DFT results

- amorphous ternary oxide containing gallium and zinc in a mole ratio of 1 to 2, Zn atom (bonded to 4 O; 3.98 Å from the defect) at an O vacancy (charge +2; the missing O was bonded to 1 Ga and 2 Zn; nearest metals Zn at 2.4 Å, Ga at 2.4 Å, Zn at 3.0 Å, Zn at 3.2 Å and Zn at 3.5 Å): r2SCAN meta-GGA (remark: such values missed their lab check; a learned potential made the glass) QCC C_Q for Zn-67 27.9 MHz, asymmetry parameter η of the electric field gradient tensor 0.70
- unmodified copper (100), ordered monolayer of the phosphonic acid C11H26NO3P (R-PO(OH)2 → RPO3H* + ½ H2, R = 11-aminoundecyl), 3.94 × 10¹⁴ molecules/cm², 1 per cell: optB88-vdW on rev-vdW-DF2 geometries (remark: not checked against measurements) energy change per molecule on reaction of the gas with the uncoated surface (negative if energy is released) -3.09 eV